- Fe$_6$ZnGe [P4/mmm]: r2SCAN volume 12.0 Å³ per atom
- In$_2$GaBP$_4$ [Pmm2]: HSE06 volume 20.3 Å³ per atom
- RhPtNiGa [F-43m], (110) in-plane biaxial strain of +2.25%: PET-OMat-S (machine-learned potential) volume 14.0 Å³ per atom
- TaCr3Al2C2 [P3m1]: MS-PBEl volume 11.9 Å³ per atom